Computed values

AlH(CH3)I* → Al(CH3)I* + H* on Al/Cu-terminated η2-CuAl(001) (axes b < c < a)
functional: RPBE//rev-vdW-DF2
remark: this method puts whole depositions too far uphill
ΔEr (each adsorbed species calculated separately): 0.31 eV

indium phosphide, magnesium–oxygen defect pair (MgIn–OP), trigonal C_3v center, charge q = 0
functional: RPBE at r²SCAN's lattice
Mg-O bond distance at the defect in the 64-site cell with one k-point: 2.102 Å